{"compound": "AlGaBi2S4", "space_group": "C2/m", "method": "HSE06", "DOS within ~0.4 eV of EF [states/eV per atom]": 0.092}
{"compound": "MnPtSe3S", "space_group": "Pm, No. 6", "method": "LDA", "total magnetic moment per atom [μB/atom]": 0.47}
{"compound": "NaLaSn2O6", "space_group": "P4/mmm, No. 123", "method": "r2SCAN", "V/N [Å³/atom]": 13.2}
{"compound": "Zr6O3N", "space_group": "R3, No. 146", "method": "MACE-MPA-0 (machine-learned potential)", "formation enthalpy [eV per atom]": -1.97}
{"compound": "CuTeSeCl", "space_group": "P21/c", "system": "sheet, 3 layers", "method": "r²SCAN+D4", "valence band maximum below the vacuum level [eV]": 5.42}
{"compound": "HHgOF", "space_group": "P212121", "system": "Cd substituting for Hg, 1 in 8", "method": "r²SCAN+D3(BJ)", "substitutional energy [eV]": -2.20}
{"compound": "Y4SbP2Bi", "space_group": "P4/mmm, No. 123", "method": "PET-OMat-S (machine-learned potential)", "formation enthalpy [eV per atom]": -1.20}
{"compound": "C40 VSi2", "space_group": "P6222", "system": "(11-20) surface, 7.5 Å film", "method": "r²SCAN+D3(BJ)", "WF [eV]": 4.40, "expt.": "VSi2 (P6222): work function 3.2 eV (298 K)"}
{"compound": "Pt5In", "space_group": "P-62m, No. 189", "system": "Co at the Pt position (next to 3 In and 9 Pt), 3.33% Co doping", "method": "HISS", "DOS within ~0.4 eV of EF [states/eV per atom]": 0.465, "spin polarization near the Fermi level [%]": -27.16, "M_tot per cell [μ_B]": 9.234, "maximum site-projected spin moment [μ_B]": 2.591}
{"compound": "TaW5", "space_group": "C2/m, No. 12", "system": "(100) face, t_film = 14.3 Å", "method": "HSE06", "calculated bandgap [eV]": 0.00}
{"compound": "AmSb", "space_group": "R-3m", "system": "Pb substituting for Sb, 1 in 14", "method": "r2SCAN", "remark": "doubtful: it includes the strain energy of another functional's geometry", "substitutional energy [eV]": 1.42}
{"compound": "CaIr4Si2", "space_group": "P4_2/mnm, No. 136", "system": "(001) face, t_film = 5.7 Å", "method": "PBEsol", "WF [eV]": 4.66}
{"compound": "TlHClBr", "space_group": "Cm, No. 8", "method": "r2SCAN", "remark": "doubtful", "orientationally averaged effective hole mass (harmonic average) [m_e]": 2.715}
{"compound": "In4Al3P6As", "space_group": "R3m, No. 160", "system": "Ge at the In position (site 1 of 4), 1 of 12 replaced", "method": "r²SCAN+D3(BJ)", "remark": "doubtful: it includes the strain energy of another functional's geometry", "substitutional energy [eV]": 1.55}
{"compound": "pyrite-type GeN2", "system": "Re at the Ge position, 1 of 8 replaced", "method": "HSE06", "calculated highest occupied to lowest unoccupied eigenvalue gap [eV]": 1.290, "M_tot per cell [μ_B]": 3, "maximum site-projected spin moment [μ_B]": 1.741}
{"compound": "Sr4CaCdAl14", "space_group": "I-42m", "method": "TPSS", "remark": "doubtful: it includes the strain energy of another functional's geometry", "formation enthalpy [eV per atom]": -0.15}
{"compound": "In4TeSe2S", "space_group": "Pm, No. 6", "system": "Sn at the In position (site 4 of 8), 1 of 16 replaced", "method": "PET-OMat-S+D3(BJ) (machine-learned potential)", "substitutional energy [eV]": 0.79}
{"compound": "rhombohedral LiNbO3", "space_group": "R3c, No. 161", "system": "Sn at the Li position, 1 of 8 replaced", "method": "r²SCAN+rVV10", "substitutional energy [eV]": 5.04}
{"compound": "CsCuS", "space_group": "Cmcm, No. 63", "system": "Se at the S position, 1 of 12 replaced", "method": "PBEsol", "substitutional energy [eV]": 0.26}
{"compound": "TiAgCuAl9", "space_group": "P4mm, No. 99", "system": "neutral Al vacancy defect (next to 2 Ag, 8 Al and 2 Cu), 24-atom supercell", "method": "mBEEF", "DOS within ~0.4 eV of EF [states/eV per atom]": 0.401}
{"compound": "Sc4Si3", "space_group": "I-43d, No. 220", "system": "C at the Si position, 1 of 12 replaced", "method": "PBEsol", "substitutional energy [eV]": 1.68}
{"compound": "SiO2", "space_group": "I-42d, No. 122", "system": "Au at the Si position, 1 of 16 replaced", "method": "PBEsol", "calculated widest DOS gap near the Fermi level EF [eV]": 2.491, "calculated highest occupied to lowest unoccupied eigenvalue gap [eV]": 0.000, "expt.": "undoped SiO2 (amorphous, fused silica): band gap 9.0 eV (298 K)"}
{"compound": "calcite CaCO3", "method": "HSE06", "calculated widest DOS gap near the Fermi level EF [eV]": 7.122, "calculated highest occupied to lowest unoccupied eigenvalue gap [eV]": 7.122}
{"compound": "CeCoGe", "space_group": "P4/nmm, No. 129", "method": "BEEF-vdW", "DOS within ~0.2 eV of EF [states/eV per atom]": 1.702, "spin polarization near the Fermi level [%]": 76.03, "maximum site-projected spin moment [μ_B]": 0.603}